First-principles data

formula  symmetry  method  double refraction  refr. index  experiment
zircon-type BO4Ta  -  r2SCAN, of the electrons alone, at long wavelengths  0.002  2.185  -
monoclinic ZrO(OH)2·6H2O  #10  r2SCAN, of the electrons alone, at long wavelengths  0.177  1.577  -
monoclinic lithium aluminum chloride (Li2AlCl5)  #4  r2SCAN, of the electrons alone, at long wavelengths  0.009  1.569  -
monoclinic Br3Cl2Sc  #12  r2SCAN, of the electrons alone, at long wavelengths  0.645  2.067  -
RbAuO2  Cmcm  HSE06, of the electrons alone, at long wavelengths  0.633  1.769  -
cubic Li-Ti-Ni-Ga compound LiTiNiGa  #216  r2SCAN, of the electrons alone, at long wavelengths  0.000  4.710  -
tetragonal Pb2PoTe  #123  r2SCAN, of the electrons alone, at long wavelengths  0.021  5.382  -
rhombohedral CaO4U  -  r2SCAN, of the electrons alone  0.298  2.374  -
cubic PdSeSi  #198  r2SCAN, of the electrons alone, at long wavelengths  0.000  4.928  -
monoclinic bismuth gold oxide (BiAuO2)  #15  r2SCAN, of the electrons alone  0.611  2.587  -
monoclinic P2S6Zn2  #12  r2SCAN, of the electrons alone, at long wavelengths  0.554  2.460  -
triclinic sodium lithium titanium oxide (Na3LiTi2O6)  #1  HSE06, of the electrons alone, at long wavelengths  0.222  1.724  -
orthorhombic NOP  #33  HSE06, of the electrons alone, at long wavelengths  0.185  1.712  -
trigonal AlCNSi  #156  r2SCAN, of the electrons alone, at long wavelengths  0.004  2.310  -
monoclinic NaO3P  #4  r2SCAN, of the electrons alone, at long wavelengths  0.032  1.521  NaO3P (amorphous): refractive index 1.484 (at 546.1 nm)
monoclinic P2Pb2S6  #14  r2SCAN, of the electrons alone, at long wavelengths  0.063  2.695  -